Simulation summary

GFN1-xTB (tight binding) gives monoclinic Ga$_4$P$_2$SbAs [Cm, No. 8] a volume per atom of 24.3 Å3/atom.

PET-MAD-S 1.6 (machine-learned potential) predicts that tetragonal WMoCa$_2$O$_8$ [I$\bar{4}$, No. 82] has a wavenumber of the lowest-lying optical phonon at the Brillouin zone centre (negative if imaginary) of 97.07 cm-1.

MACE-MPA-0 (machine-learned potential) predicts that face-centered cubic Co (+1% biaxial strain in the (110) plane, other dimensions held) has an elastic strain energy of 3.175 meV per atom and a mean in-plane stress (negative in compression) of 4.505 GPa.

r2SCAN+rVV10 predicts that tetragonal KAsTe$_2$ [P4/mbm, No. 127] has a calculated band gap of 0.00 eV.

DFT (PBEsol) predicts that Ni2Cu3 [C2/m] (-2% biaxial strain in the (001) plane) (remark: doubtful) has an electronic DOS in a window of about ±0.2 eV centered on the Fermi energy of 0.744 states/eV per atom.

DFT (PBE) gives cubic Au$_3$NaS$_2$ [Fd$\bar{3}$m, No. 227] an effective mass of electrons of 0.14 mₑ.

DFT (PBE) predicts that tetragonal ordered Hf$_{0.5}$Zr$_{0.5}$O$_2$ [P$\bar{4}$m2, No. 115] (at 2 GPa) (remark: without LO-TO splitting) has a highest-frequency Γ mode without LO–TO splitting of 647 cm-1.

DFT (PBE) gives CaBaTi$_2$O$_6$ [P4/mmm, no. 123] (on the lattice of CaPbTi2O6) (remark: doubtful) a hole conductivity effective mass (directional harmonic mean) of 1.157 mₑ.

DFT (PBE) gives monoclinic Ni$_3$RuGe$_2$Si$_2$ [Pm, No. 6] a volume per atom of 13.5 Å3/atom.

DFT (PBE) predicts that tetragonal VSi$_5$C$_6$ [P$\bar{4}$m2, No. 115] (at 10 GPa) has a calculated band gap of 0.00 eV.

DFT (PBEsol) predicts that zeta-Zn$_{13}$Fe (+4.5% shear strain between [100] and [010]) has an electronic DOS in a window of about ±0.4 eV centered on the Fermi energy of 0.299 states/eV per atom, an elastic strain energy of 5.791 meV per atom and a shear stress of 2.958 GPa.

DFT (PBEsol) predicts that rhombohedral NbTi$_2$BaO$_6$ [R32, No. 155] (at 6 GPa) has a lattice parameter a of 5.467 Å, a c lattice constant of 13.21 Å, a D$_{calc}$ of 6.145 g/cm3, an average nearest-neighbor distance ⟨d$_{NN}$⟩ of 2.009 Å and an average Nb-site bond length (3 nearest neighbors) of 2.018 Å.